Q: What does r2SCAN meta-GGA give for interstitial H near the interfaces of the HfO$_{2}$/SiO$_{2}$/Si(110) structure (0.1 Å into the amorphous SiO2 from interface 3, the second interface of SiO2 with HfO2, bonded to 1 O at charge +1, bonded to 2 Hf at charge -1) (remark: one site in one model; the same calculation in HSE06 missed its lab check)?
A: The Fermi energy relative to the Si VBM at which charge states +1 and -1 are equally stable is 0.74 eV.

Q: What does HISS give for a silicon vacancy (V_Si) in the vicinity of the Si(001)-HfO$_{2}$ interface (on the Si side, 8.5 Å from interface 1 (HfO$_{2}$ on the top (001) face of Si), site with 4 Si nearest neighbors) (remark: one site in one model; one charge is only metastable; the same calculation in HSE06 missed its lab check)?
A: The Fermi energy relative to the Si VBM at which charge states +2 and +1 are equally stable is -0.08 eV.

Task: estimate the HSE06 hybrid DFT result for a silicon vacancy (V_Si) in the vicinity of the Si(110)-SiO$_{2}$ interface (2.9 Å into Si from interface 1, 4-fold Si-coordinated site) (remark: one site in one model; a nearby site is lower; a lower state of another sort isn't counted; this method missed its lab check).
Answer: Fermi energy relative to the Si VBM at which charge states -1 and -2 are equally stable 1.04 eV, (-1/-2) charge transition level below the CBM of Si 0.09 eV, E(-1/-2) − E$_{V}$, with E$_{V}$ of amorphous SiO$_{2}$ 4.58 eV and (-1/-2) charge transition level below the CBM of amorphous SiO$_{2}$ 2.89 eV

Task: estimate the r2SCAN meta-GGA result for near-interfacial nitrogen vacancy in the Si$_{3}$N$_{4}$/Si(001) system (interface 1, depth 2.4 Å into a-Si$_{3}$N$_{4}$, 3 silicon neighbors) (remark: one site in one model; one charge is only metastable; the same calculation in HSE06 missed its lab check).
Answer: Fermi energy relative to the Si VBM at which charge states 0 and -1 are equally stable -0.13 eV

Task: estimate the HISS result for interstitial hydrogen near the interface between Si$_{4}$O$_{5}$N$_{2}$ and Si(001) (z = 4.3 Å into a-Si$_{4}$O$_{5}$N$_{2}$ (z = 0 at interface 1), nearest bonded atoms 1 N at q = +1 and 1 Si at q = -1) (remark: one site in one model; one charge is only metastable; the same calculation in HSE06 missed its lab check).
Answer: Fermi energy relative to the Si VBM at which charge states +1 and 0 are equally stable 1.87 eV and Fermi energy relative to the Si VBM at which charge states 0 and -1 are equally stable -0.20 eV

Q: What does r2SCAN meta-GGA give for near-interfacial oxygen vacancy in the Al$_{2}$O$_{3}$/Si(001) system (defect 6.7 Å deep in amorphous Al$_{2}$O$_{3}$ from its interface (no. 1) with the top surface of (001)-oriented Si, at a site bound to 3 Al) (remark: one site in one model; a metastable level in HSE06; includes a wider rearrangement of the stack; not converged with the cell's size; the same calculation in HSE06 missed its lab check)?
A: The Fermi energy relative to the Si VBM at which charge states +1 and 0 are equally stable is 0.33 eV.

Task: estimate the HSE06 hybrid DFT result for H_i near the interface of Si$_{0.75}$Ge$_{0.25}$ pseudomorphically grown on Si(001) (Δz = 1.3 Å into Si from interface 1, 2 Si bonded in the +1 state, 1 Si in the -1 state) (remark: one site in one model; a metastable level; this method missed its lab check).
Answer: Fermi energy relative to the Si VBM at which charge states 0 and -1 are equally stable 0.64 eV and (0/-1) charge transition level below the CBM of Si 0.49 eV

Task: estimate the TASK result for interstitial H near the interface of Hf0.5Zr0.5O2/SiO2 on Si(001) (2.0 Å into the amorphous Hf0.5Zr0.5O2 from interface 3, the second interface of SiO2 with Hf0.5Zr0.5O2, bonded to 1 O at charge +1, bonded to 1 Hf + 1 Zr at charge -1) (remark: one site in one model; its depth differs with its charge; the same calculation in HSE06 missed its lab check).
Answer: Fermi energy relative to the Si VBM at which charge states +1 and -1 are equally stable 0.04 eV

Task: estimate the HSE06 hybrid DFT result for near-interfacial oxygen vacancy in the Si$_{2}$N$_{2}$O/Si(001) system (interface 2, depth 2.8 Å into a-Si$_{2}$N$_{2}$O, 2 silicon neighbors) (remark: one site in one model; one charge is only metastable; this method missed its lab check).
Answer: Fermi energy relative to the Si VBM at which charge states +1 and 0 are equally stable -0.06 eV, (+1/0) charge transition level below the CBM of Si 1.19 eV, E(+1/0) − E$_{V}$, with E$_{V}$ of amorphous Si$_{2}$N$_{2}$O 1.62 eV and (+1/0) charge transition level below the CBM of amorphous Si$_{2}$N$_{2}$O 3.39 eV